| compound | symmetry | case | theory | remark | γ_surf [J m-2] | measured |
|---|---|---|---|---|---|---|
| orthorhombic TiMo(010) | #65 | 14.0 Å thin film | PET-OMat-S (machine-learned potential) | - | 1.95 | - |
| RuNiSi2 | P4/mmm | (110) surface, 8.2 Å film | DFT (PBEsol) | - | 1.31 | - |
| ZrNiSi2 | Pmn21 | (100) surface, 3.9 Å film | PET-OMat-S (machine-learned potential) | - | 1.44 | - |
| HfTi2N2O | I4mm | (110) surface, 4.3 Å film | DFT (PBE) | doubtful: it includes the strain energy of another functional's geometry | 1.10 | - |
| hexagonal Cd2SSe(10-10) | #186 | 7.3 Å thin film | DFT (r2SCAN) | - | 0.42 | - |
| orthorhombic CoPt2Ni2(010) | #44 | 5.4 Å thin film | DFT (PBEsol) | - | 2.44 | - |
| L11 PtCu(10-10) | #166 | 3.9 Å thin film | CHGNet 0.3.0 (machine-learned potential) | - | 1.24 | - |
| TlGaTe2 | I4/mcm | (100) surface, 12.5 Å film | DFT (LDA) | doubtful: it includes the strain energy of another functional's geometry | 0.26 | - |
| hexagonal LaAu2(10-11) | #191 | 10.8 Å thin film | PET-OMAD-S (machine-learned potential) | - | 0.72 | - |
| cubic AlSb(110) | - | 10.9 Å thin film | revPBE+D3 | doubtful: it includes the strain energy of another functional's geometry | 0.74 | - |
| CaF2 | Fm-3m | (111) surface, 18.8 Å film | DFT (r2SCAN) | - | 0.49 | surface energy = 0.45 J/m² ((111) face, 298 K) |
| Ga2Al2Sb3As | R3m | (11-20) surface, 6.5 Å film | r²SCAN+D4 | doubtful: it includes the strain energy of another functional's geometry | 0.71 | - |
| Ga2AlAs3 | Imm2 | (010) surface, 6.0 Å film | SevenNet-0 (machine-learned potential) | - | 0.54 | - |
| tetragonal NaPb(110) | #123 | 4.8 Å thin film | MACE-MPA-0 (machine-learned potential) | - | 0.22 | - |
| w-BN(10-10) | #186 | 8.8 Å thin film | optB88-vdW | doubtful: it includes the strain energy of another functional's geometry | 2.59 | - |
| chalcopyrite MgSnAs2 | I-42d | (110) surface, 4.3 Å film | revPBE+D3(BJ) | doubtful: it includes the strain energy of another functional's geometry | 0.72 | - |
| Pt2SeTe3 | Cm | (010) surface, 6.0 Å film | DFT (PBEsol) | - | 0.83 | - |
| HfPtSi2 | Pmc21 | (010) surface, 13.6 Å film | DFT (PBEsol) | - | 2.67 | - |
| orthorhombic ZrTiSi2(100) | #31 | 7.4 Å thin film | PET-MAD-S 1.6 (machine-learned potential) | - | 1.98 | - |
| tetragonal WGeSi(110) | #107 | 13.9 Å thin film | WC | doubtful: it includes the strain energy of another functional's geometry | 2.19 | - |
| rhombohedral HfTa(11-20) | #166 | 9.1 Å thin film | DFT (r2SCAN) | doubtful: it includes the strain energy of another functional's geometry | 2.05 | - |
| monoclinic SnPb2Mg3Se6(010) | #12 | 6.2 Å thin film | DFT (PBE) | - | 0.52 | - |
| rock-salt LuBi | Fm-3m | (001) surface, 9.2 Å film | DFT (LDA) | doubtful: it includes the strain energy of another functional's geometry | 0.69 | - |
| wolframite-type ScTaO4(001) | - | 7.7 Å thin film | PET-MAD-S 1.6 (machine-learned potential) | - | 1.61 | - |
| hcp Tc | P63/mmc | (0001) surface, 8.8 Å film | DFT (PBE) | - | 2.17 | - |
| FeSeS | Pmn21 | (100) surface, 3.5 Å film | MACE-MPA-0 (machine-learned potential) | - | 0.78 | - |
| PbSnTe3 | R3m | (11-20) surface, 8.7 Å film | PET-OMAD-S (machine-learned potential) | - | 0.31 | - |
| monoclinic Al3BP4(010) | #8 | 5.6 Å thin film | DFT (PBE) | - | 0.75 | - |
| tetragonal RuAl2(110) | #139 | 4.5 Å thin film | DFT (PBEsol) | doubtful: it includes the strain energy of another functional's geometry | 2.00 | - |
| orthorhombic Si2CGe(100) | #31 | 5.1 Å thin film | DFT (PBE) | doubtful: it includes the strain energy of another functional's geometry | 1.23 | - |
| monoclinic InSc2BN4(010) | #8 | 8.6 Å thin film | DFT (PBEsol) | doubtful: the cells may differ in a second way, such as a distortion that only some of them made, so their differences needn't come from the stated change | 0.77 | - |
| monoclinic ScInN2(010) | #12 | 6.4 Å thin film | PET-MAD-S 1.6 (machine-learned potential) | - | 2.24 | - |